Compound; Symmetry; Case; Functional; Formation energy [eV]; experiment
Ni5Al3; Cmmm, #65; neutral missing aluminum atom, site 2b at 0.5 0 0, Al-rich; r2SCAN meta-GGA; 2.54; -
Co; P4132; neutral Co vacancy, site 8c at 0.06 0.06 0.06, Co-rich; r2SCAN meta-GGA; 1.24; Co (P63/mmc): vacancy formation energy = 1.34 eV (positron angular correlation)